MgSc2SiSn (Pmc2_1) by SCAN+rVV10 (remark: doubtful: it includes the strain energy of another functional's geometry) → formation enthalpy -0.64 eV atom⁻¹
Ca2IN2 (C2/c) by PET-OMat-S (machine-learned potential) → formation enthalpy -1.01 eV atom⁻¹
HfS4Sn (P2_1/m) by DFT-PBEsol (remark: doubtful: it includes the strain energy of another functional's geometry) → formation enthalpy -1.07 eV atom⁻¹
Ca3SiO (Pnma) by MACE-MPA-0 (machine-learned potential) → formation enthalpy -1.54 eV atom⁻¹
Cd3Cu6MgPdPt (R3m) by DFT-PBEsol → formation enthalpy -0.18 eV atom⁻¹
C3NY8 (R-3m) by DFT-HSE06 → formation enthalpy -0.62 eV atom⁻¹
Cu2Ir2OS5 (P1) by optPBE-vdW (remark: doubtful: it includes the strain energy of another functional's geometry) → formation enthalpy -0.39 eV atom⁻¹
Co3FePd2 (P-3m1) by DFT-HSE06 (remark: doubtful: it includes the strain energy of another functional's geometry) → formation enthalpy -0.11 eV atom⁻¹
GaSnTe (R-3m) by rVV10 → formation enthalpy -0.16 eV atom⁻¹
AlSiSrZn2 (I4mm) by DFT-PBEsol → formation enthalpy -0.31 eV atom⁻¹
Pd5SnTe2 (I4/mmm), isolated sheet, 1 ML by r²SCAN+D3(BJ) → formation enthalpy -0.37 eV atom⁻¹
AlY4Zn3 (R-3m) by DFT (LDA) (remark: doubtful: it includes the strain energy of another functional's geometry) → formation enthalpy -0.38 eV atom⁻¹